Computed values

Ru(0001) with adsorbed CHCH2CHC was studied in optB88-vdW//rev-vdW-DF2 (remark: the same calculation in rev-vdW-DF2 missed its lab check), where its formation energy relative to CH4(g) and H2(g) equals 3.18 eV.